Computed values

We ran r2SCAN on an atomically thin sheet of Bi3S4 [R-3m] (number of layers: 1) and found that its theoretical VBM–CBM gap is 0.0 eV.
When Mn-site Mo (14-fold site) in Al2Ir2Mn3Ti [P-4m2] (sublattice concentration 1/12) is calculated with PBEsol (remark: doubtful), the a is 4.191 Å, the lattice parameter c is 5.929 Å, the average of the 14 shortest interatomic distances from the doping site is 2.764 Å and the per-atom volume change ΔV/V_0 is 1.464 %.
When the (100) surface of CuZn3Ga [Cmcm] (4.3 Å film) is calculated with MS1 (remark: doubtful: it includes the strain energy of another functional's geometry), the specific surface energy is 0.9 J m⁻².
When Be2MgZn5S8 [Amm2] is calculated with HSE06, the crystal density is 3.483 g cm⁻³, the average nearest-neighbor distance is 2.209 Å, the a is 7.542 Å, the length of lattice vector b is 7.537 Å, the lattice parameter c is 10.50 Å and the mean separation ⟨d⟩ between zinc and its 4 closest neighbors is 2.347 Å.
We ran r2SCAN+rVV10 on Na-site Pb (site 1 of 2) in TlNa4I5 [Immm] (sublattice concentration 1/12) and found that its net spin magnetization integrated over the cell is 1 μ_B and its maximum local spin moment is 0.415 μ_B.
When an InSc2S(11-20) slab [R3m] (film thickness 7.0 Å) is calculated with r2SCAN, the work function Φ is 3.0 eV.
We ran PBEsol on Ir substituting for Pt in LaPtAuGa2 [Cmme] (1 in 6) and found that its a is 6.267 Å, its length of lattice vector b is 6.121 Å, its lattice parameter c is 10.27 Å, its average of the 5 shortest interatomic distances from the doping site is 2.517 Å and its per-atom volume change ΔV/V_0 is -0.252 %.
We ran r2SCAN+D3(BJ)-ATM+SOC on Si-site In in CdI2-type silicon disulfide (sublattice concentration 1/9) and found that its theoretical maximum gap around the Fermi energy is 1.469 eV and its theoretical highest occupied to lowest unoccupied eigenvalue gap is 0.000 eV.
When Al-site Cr in AlPt3 [I4/mcm] (sublattice concentration 1/8) is calculated with r2SCAN, the a is 5.490 Å, the lattice parameter c is 7.832 Å, the average of the 12 shortest interatomic distances from the doping site is 2.761 Å and the per-atom volume change ΔV/V_0 is 0.008 %.
We ran PET-OMat-S (machine-learned potential) on Pt5Mg2P2 [P4/mmm] and found that its atomic volume is 16 Å³/atom.
We ran r2SCAN+D3(BJ) on Si substituting for P in hexagonal BiPO4 [P3121] (1 in 6) and found that its net spin magnetization integrated over the cell is 1 μ_B and its maximum local spin moment is 0.117 μ_B.
When the (100) surface of BaAl2S4 [I422] (3.8 Å film) is calculated with HSEsol+SOC, the theoretical direct gap E_g,dir is 3.982 eV. Measurements on bulk BaAl2S4 (cubic, Pa-3) find a band gap of 4.1 eV.
We ran HSE06 on the (001) surface of Al5S8 [F-43m] (14.7 Å film) (remark: doubtful: it includes the strain energy of another functional's geometry) and found that its specific surface energy is 0.1 J m⁻².
When Y25Sb5Se18Cl2 [P1] (middle one of the dopant pairs) is calculated with LDA (remark: doubtful: it includes the strain energy of another functional's geometry), the pair association energy (negative favors association) is -0.055 eV.
We ran BEEF-vdW on Mn-site Al in lithium manganese phosphate [Cmcm] (sublattice concentration 1/4) (remark: not the ground state; doubtful: it includes the strain energy of another functional's geometry) and found that its substitution energy E_sub is -0.3 eV.
We ran DD-r2SCANH on a neutral Sr vacancy in CuSr2F6 [Cmce] (36-atom supercell) (remark: doubtful) and found that its theoretical maximum gap around the Fermi energy is 5.708 eV and its net spin magnetization integrated over the cell is 2 μ_B.
We ran HSE06 on a SnInSb(11-20) slab [P3m1] (film thickness 8.6 Å) (remark: doubtful) and found that its average DOS within approximately ±0.2 eV of the Fermi level is 0.198 states/eV per atom.
We ran optPBE-vdW on an atomically thin sheet of NiC4N2H8O4 [C2/m] (number of layers: 1) and found that its maximum local spin moment is 1.553 μ_B.
We ran r2SCAN on a neutral Au interstitial in ScAuO3 [Cmmm] (30-atom cell) and found that its theoretical highest occupied to lowest unoccupied eigenvalue gap is 0.000 eV.
When Ga4Cu2YCa [Amm2] is calculated with r2SCAN, the ΔH_f is -0.5 eV per atom.
We ran r2SCAN on Cu-site Ru in chalcopyrite copper gallium telluride (sublattice concentration 1/10) and found that its a is 6.043 Å, its lattice parameter c is 12.05 Å, its average of the 4 shortest interatomic distances from the doping site is 2.626 Å and its per-atom volume change ΔV/V_0 is 0.601 %.
When Ti8SiGeC4S2 [Imm2] is calculated with r2SCAN, the atomic volume is 13 Å³/atom.
When Co2Nb [Cmcm] is calculated with PBEsol, the net magnetization is 0.2 μB/atom.
We ran r2SCAN on AuIr5 [P2/m] and found that its atomic volume is 15 Å³/atom.
When Ta2CN [P-6m2] is calculated with HSE06, the average DOS within approximately ±0.2 eV of the Fermi level is 0.392 states/eV per atom and the ⟨v_F⟩ is 5.537 10⁵ m/s.
We ran SOGGA on Pd-site Ni in In4PdSr [P2_1/m] (sublattice concentration 1/4) and found that its average DOS within approximately ±0.4 eV of the Fermi level is 0.406 states/eV per atom.
When neutral antisite Au on the Ta sublattice in AuPd9Ta2 [P4/mmm] (24-atom supercell, elemental reference states) is calculated with PET-MAD-S 1.6 (machine-learned potential), the formation energy is 1.1 eV.
When As-site Bi in In4PAsSb2 [P3m1] (sublattice concentration 1/4) is calculated with LDA, the theoretical highest occupied to lowest unoccupied eigenvalue gap is 0.000 eV.
We ran HSE06 on Cd-site Cu (site 2 of 6) in Cd8S7Se [Pmm2] (sublattice concentration 1/16) and found that its net spin magnetization integrated over the cell is 1 μ_B and its maximum local spin moment is 0.346 μ_B.
When NiIrCaP2 [I-4m2] is calculated with HSE06, the average DOS within approximately ±0.2 eV of the Fermi level is 0.373 states/eV per atom.
When an Al2IrV(110) slab [Fm-3m] (film thickness 8.5 Å) is calculated with PBEsol, the average nearest-neighbor distance is 2.582 Å, the separation of the film's two opposite outermost atomic planes is 6.593 Å and the minimum nearest-neighbour distance is 2.529 Å.
When Sn3BiLa2O6Br3 [Cm] is calculated with r2SCAN, the ΔH_f is -2.1 eV per atom.